Compound & Space group & Case & Theory & Result \\
\hline
Ti$_{2}$Se$_{3}$ & R-3c, no. 167 & (10-11) facet, 7.8 Å thick film & HSEsol & calculated smallest direct gap 0.634 eV \\
Rb$_{3}$AuI$_{2}$ & I4/mmm, no. 139 & (100) facet, 7.6 Å thick film & hybrid DFT (HSE06) & calculated smallest direct gap 3.130 eV \\
HfGeO$_{4}$ & Cmmm, no. 65 & (010) facet, 13.3 Å thick film & HSE06@PBE & calculated smallest direct gap 3.223 eV \\
ZrTeHI & R3m, no. 160 & two-dimensional (2D) nanosheet, layer count 1 & HSE06+D3(BJ) & calculated smallest direct gap 2.419 eV; hole mass (harmonic mean over directions) 0.612 m_e \\